{"formula": "BaHf2O6Sr", "sg": "P4/mmm", "case": "biaxially strained by -2% in the (001) plane", "xc": "PBE", "theoretical band gap [eV]": 3.63}
{"formula": "S6Sn2Zr", "sg": "P-3m1", "xc": "PET-OMat-S+D3(BJ) (machine-learned potential)", "energy of formation [eV per atom]": -0.92}
{"formula": "HfNi4Sn", "sg": "F-43m", "case": "-2% biaxial strain in the (001) plane", "xc": "PBEsol", "volume [Å³ per atom]": 12.9}
{"formula": "In4GaP5", "sg": "Cm", "xc": "PET-OMat-S+D3(BJ) (machine-learned potential)", "energy of formation [eV per atom]": -0.22}
{"formula": "Cl6GeMn", "sg": "R3", "xc": "LDA", "volume [Å³ per atom]": 21.6}
{"formula": "yttrium nickel borocarbide", "sg": "I4/mmm", "xc": "WC", "density of states within about 0.2 eV of the Fermi level [states/eV per atom]": 0.498}
{"formula": "CSn3", "sg": "P-4m2", "xc": "r²SCAN", "density of states within about 0.2 eV of the Fermi level [states/eV per atom]": 0.321, "mean Fermi velocity [10⁵ m/s]": 8.900}
{"formula": "ZnO", "sg": "F-43m", "experiment": "ZnO (P63mc): shear modulus 44.3 GPa, Young's modulus 119 GPa (ceramic, 298 K, 0.5% porosity)", "xc": "PBE", "shear modulus (Hill average) [GPa]": 39.44, "Young's modulus (Hill average) [GPa]": 107.3, "elastic constant C11 [GPa]": 153.8, "elastic constant C12 [GPa]": 114.3, "elastic constant C44 [GPa]": 62.46}
{"formula": "ErP2", "sg": "P6/mmm", "xc": "PBEsol", "net moment [μB per atom]": 0.79}
{"formula": "GeO8SiZr2", "sg": "Cm", "xc": "HSE06", "theoretical smallest direct gap [eV]": 5.471}
{"formula": "ordered CdSe0.25Te0.75", "sg": "Pmm2", "case": "biaxially strained by -4.5% in the (100) plane", "xc": "r²SCAN", "mean electron mass [electron masses]": 0.10}
{"formula": "S2Se2SnW", "sg": "P-6m2", "xc": "rev-vdW-DF2", "remark": "without LO-TO splitting", "top optical phonon [cm⁻¹]": 403}
{"formula": "CaO6SrZr2", "sg": "P4/mmm", "xc": "SevenNet-l3i5+D3(BJ) (machine-learned potential)", "remark": "without LO-TO splitting", "top optical phonon [cm⁻¹]": 838}
{"formula": "rocksalt indium phosphide", "sg": "Fm-3m", "experiment": "InP (F-43m): formation enthalpy -88.7 kJ/mol (298 K)", "xc": "r²SCAN", "remark": "doubtful: it includes the strain energy of another functional's geometry", "energy of formation [eV per atom]": -0.11}
{"formula": "Ge5Si", "sg": "P3m1", "case": "biaxially strained by -2% in the (0001) plane", "xc": "PET-MAD-S 1.6 (machine-learned potential)", "remark": "without LO-TO splitting", "top optical phonon [cm⁻¹]": 405}
{"formula": "half-Heusler lithium zinc phosphide", "case": "+1% uniaxial deformation along [001]", "xc": "GW (G0W0 from PBE)", "theoretical smallest direct gap [eV]": 2.425}